First-principles data

1. YZr5In6 (Immm): LDA DOS near EF (about ±0.4 eV) 0.752 states/eV per atom
2. Pt5Ag6 (Cm), aluminum replacing platinum (next to 8 Ag and 4 Pt), substitution level 1/15: SG4 DOS near EF (about ±0.4 eV) 0.522 states/eV per atom
3. CoNiAs (Pnma), neutral arsenic antisite on the cobalt site, supercell size: 24 atoms: r2SCAN DOS near EF (about ±0.4 eV) 0.634 states/eV per atom
4. La2IrPt3Si4 (P-4m2), palladium replacing platinum (4-fold site), substitution level 1/12: HSE06 DOS near EF (about ±0.4 eV) 0.379 states/eV per atom
5. YIn3 (C2/m): HSE06 DOS near EF (about ±0.4 eV) 0.358 states/eV per atom
6. In4Sn5 (I4/mmm), lead replacing tin (next to 8 In and 4 Sn), substitution level 1/15: optB88-vdW (remark: doubtful) DOS near EF (about ±0.4 eV) 0.466 states/eV per atom
7. Ca5Y3S8 (R-3m): HSE06 DOS near EF (about ±0.4 eV) 0.231 states/eV per atom
8. TiTa4 (R-3m), Hf substituting for Ti, 1 in 7: PBEsol DOS near EF (about ±0.4 eV) 1.471 states/eV per atom
9. Hf2TaS2Se4 (P3m1), neutral Se vacancy (site 4 of 4), 36-atom cell: mBEEF DOS near EF (about ±0.4 eV) 0.206 states/eV per atom
10. VMo (Fd-3m): r²SCAN+D3(BJ) DOS near EF (about ±0.4 eV) 0.846 states/eV per atom
11. Heusler TiCu2Al, gallium replacing titanium, substitution level 1/8: HSEsol DOS near EF (about ±0.4 eV) 0.299 states/eV per atom
12. BaMg2Ga6 (Immm), zinc replacing gallium (3-fold site), substitution level 1/24: GAM DOS near EF (about ±0.4 eV) 0.370 states/eV per atom
13. TiRuIrSn (I-4m2): PBEsol DOS near EF (about ±0.4 eV) 0.370 states/eV per atom
14. Mg2Y2Pd8SnPb3 (Cm): r2SCAN DOS near EF (about ±0.4 eV) 0.401 states/eV per atom, mixing energy relative to MgYPd4Sn2 and MgYPd4Pb2 in the R-3m structure -3.291 meV/atom
15. Mg2Sc2Cu (I4/mmm), neutral magnesium interstitial, supercell size: 25 atoms: HISS (remark: doubtful: the average over energy may be far from the value at the Fermi level itself, and can even change the other way) DOS near EF (about ±0.4 eV) 0.489 states/eV per atom
16. MgHfRhGa (F-43m), neutral gallium vacancy, supercell size: 32 atoms: r²SCAN+SOC DOS near EF (about ±0.4 eV) 0.470 states/eV per atom
17. CdAg5Al10 (Cm), close pair: PBEsol DOS near EF (about ±0.4 eV) 0.333 states/eV per atom
18. ScZrTe (P4/nmm): LDA DOS near EF (about ±0.4 eV) 0.747 states/eV per atom
19. Co2Al5 (P6_3/mmc): MS0 DOS near EF (about ±0.4 eV) 0.253 states/eV per atom
20. Ti3AlC (R-3m), niobium replacing aluminum, substitution level 1/7: r2SCAN DOS near EF (about ±0.4 eV) 0.597 states/eV per atom
21. Cr3Si-type Nb3Pt, lead replacing niobium, x_Pb = 4.17%: r²SCAN+SOC DOS near EF (about ±0.4 eV) 0.908 states/eV per atom
22. MnPdNi3 (Cm): r2SCAN DOS near EF (about ±0.4 eV) 0.895 states/eV per atom, spin polarization ratio near the Fermi energy -54.61 %, maximum local spin moment 3.443 Bohr magnetons
23. Hf2Ga2Al (P4/mbm): HSE06 DOS near EF (about ±0.4 eV) 0.337 states/eV per atom
24. NiAg2Cu4 (I4mm), neutral nickel antisite on the copper site (next to 12 Cu and 1 Ni), supercell size: 35 atoms: HSE06 DOS near EF (about ±0.4 eV) 0.252 states/eV per atom